| formula | case | method | remark | C_Q(¹⁷O) [MHz] |
|---|---|---|---|---|
| a-InGaZnO (In:Ga:Zn = 3:1:1) | O atom (bonded to 2 In and 1 Ga; 2.94 Å from the defect) at an O vacancy holding one H (charge +1; as H on metal; the missing O was bonded to 3 In and 1 Zn; nearest metals In at 2.1 Å, In at 2.2 Å, Zn at 2.6 Å, In at 2.7 Å and Zn at 2.9 Å) | LAK on r²SCAN geometries | such values missed their lab check; a learned potential made the glass; the sign means little, as η is near 1 | -3.44 |